Calculated properties

## Ti2NbPtN (space group P4/mmm, no. 123)
r²SCAN results
CIELAB lightness L*: 79
a* coordinate in CIELAB color space: -1
CIE b*: 5
metric chroma C*ab: 5

## Mg2PdAg (space group Fm-3m, no. 225)
r²SCAN results
CIELAB lightness L*: 86
a* coordinate in CIELAB color space: 16
CIE b*: 9
metric chroma C*ab: 18

## CrFeB2 (space group Amm2)
r²SCAN results
CIELAB lightness L*: 78
a* coordinate in CIELAB color space: -1
CIE b*: 5
metric chroma C*ab: 5

## Ba2PtCuAl4 (space group Amm2, no. 38)
r²SCAN results
CIELAB lightness L*: 73
a* coordinate in CIELAB color space: 4
CIE b*: 2
metric chroma C*ab: 4

## Sc6InGa5 (space group Immm, no. 71)
r²SCAN results
CIELAB lightness L*: 80
a* coordinate in CIELAB color space: 1
CIE b*: 1
metric chroma C*ab: 1

## NiCu5Ga2 (space group P4/mmm, no. 123)
r²SCAN results
CIELAB lightness L*: 84
a* coordinate in CIELAB color space: 6
CIE b*: 8
metric chroma C*ab: 9

## Y2CuGe3 (space group Fmmm, no. 69)
r²SCAN results
CIELAB lightness L*: 79
a* coordinate in CIELAB color space: 0.00
CIE b*: 5
metric chroma C*ab: 5

## Pt2RhSe6 (space group C2/m)
r²SCAN+rVV10 results
CIELAB lightness L*: 76
a* coordinate in CIELAB color space: 0.00
CIE b*: -4
metric chroma C*ab: 4

## CuAgGa4 (space group P4/mmm, no. 123)
r²SCAN results
CIELAB lightness L*: 90
a* coordinate in CIELAB color space: -2
CIE b*: -3
metric chroma C*ab: 3

## ScMg2Zn9 (space group R-3m, no. 166)
r²SCAN results
CIELAB lightness L*: 84
a* coordinate in CIELAB color space: -1
CIE b*: -1
metric chroma C*ab: 2

## La4Ni2InB6 (space group R-3m, no. 166)
r²SCAN results
CIELAB lightness L*: 78
a* coordinate in CIELAB color space: -2
CIE b*: 1
metric chroma C*ab: 2

## MgPd2As (space group Cmcm, no. 63)
r²SCAN results
CIELAB lightness L*: 76
a* coordinate in CIELAB color space: 3
CIE b*: 6
metric chroma C*ab: 7

## Sr3MgGa2 (space group P4/mmm, no. 123)
r²SCAN results
CIELAB lightness L*: 84
a* coordinate in CIELAB color space: -1
CIE b*: 6
metric chroma C*ab: 6

## Ni2Ru4Pt3 (space group C2/m, no. 12)
r²SCAN results
CIELAB lightness L*: 90
a* coordinate in CIELAB color space: 0.00
CIE b*: 1
metric chroma C*ab: 1

## Ag4Zn3 (space group P6/mmm, no. 191)
r²SCAN results
CIELAB lightness L*: 88
a* coordinate in CIELAB color space: 1
CIE b*: 1
metric chroma C*ab: 1

## Y2Ta2C3 (space group C2/m, no. 12)
r²SCAN results
CIELAB lightness L*: 71
a* coordinate in CIELAB color space: -3
CIE b*: 7
metric chroma C*ab: 7

## ZrIn3 (space group I4/mmm, no. 139)
r²SCAN results
CIELAB lightness L*: 82
a* coordinate in CIELAB color space: -1
CIE b*: 0.00
metric chroma C*ab: 1

## BaZn2GaAl (space group I-4m2, no. 119)
r²SCAN results
CIELAB lightness L*: 79
a* coordinate in CIELAB color space: 4
CIE b*: -2
metric chroma C*ab: 4

## SrCa3Zn2 (space group P4mm)
r²SCAN results
CIELAB lightness L*: 88
a* coordinate in CIELAB color space: -4
CIE b*: 18
metric chroma C*ab: 18

## TiRhIr (space group P63/mmc, no. 194)
r²SCAN results
CIELAB lightness L*: 82
a* coordinate in CIELAB color space: 1
CIE b*: -1
metric chroma C*ab: 1

## ScGa5Al (space group P4/mmm)
r²SCAN results
CIELAB lightness L*: 88
a* coordinate in CIELAB color space: 2
CIE b*: 5
metric chroma C*ab: 5

## Ho4RhCd (space group F-43m, no. 216)
r²SCAN results
CIELAB lightness L*: 78
a* coordinate in CIELAB color space: -2
CIE b*: -5
metric chroma C*ab: 5

## Sr2Pd5P2 (space group P4/mmm)
r²SCAN results
CIELAB lightness L*: 78
a* coordinate in CIELAB color space: 1
CIE b*: 3
metric chroma C*ab: 4

## Mg2GaSn2 (space group Cmc21, no. 36)
r²SCAN results
CIELAB lightness L*: 92
a* coordinate in CIELAB color space: 0.00
CIE b*: 0.00
metric chroma C*ab: 0.00

## Pd5Pt5Al2 (space group C2/m, no. 12)
r²SCAN results
CIELAB lightness L*: 84
a* coordinate in CIELAB color space: 1
CIE b*: 5
metric chroma C*ab: 5

## 1T-PdSe2 (space group P-3m1)
r²SCAN+rVV10 results
CIELAB lightness L*: 87
a* coordinate in CIELAB color space: -2
CIE b*: 0.00
metric chroma C*ab: 2

## AgZnIn (space group P3m1, no. 156)
r²SCAN results
CIELAB lightness L*: 93
a* coordinate in CIELAB color space: 1
CIE b*: -1
metric chroma C*ab: 2

## TaWIr6 (space group P4/mmm, no. 123)
r²SCAN results
CIELAB lightness L*: 83
a* coordinate in CIELAB color space: -1
CIE b*: -2
metric chroma C*ab: 2

## Ti5Rh2In4 (space group Pbam, no. 55)
r²SCAN results
CIELAB lightness L*: 78
a* coordinate in CIELAB color space: 1
CIE b*: 3
metric chroma C*ab: 3

## Sr2NiIrAl4 (space group Amm2, no. 38)
r²SCAN results
CIELAB lightness L*: 74
a* coordinate in CIELAB color space: 4
CIE b*: 11
metric chroma C*ab: 12

## Sr2Pd5Cu5 (space group Pmmm, no. 47)
r²SCAN results
CIELAB lightness L*: 77
a* coordinate in CIELAB color space: 2
CIE b*: 3
metric chroma C*ab: 4

## CaPtZn3 (space group Cmcm)
r²SCAN results
CIELAB lightness L*: 90
a* coordinate in CIELAB color space: -3
CIE b*: 7
metric chroma C*ab: 7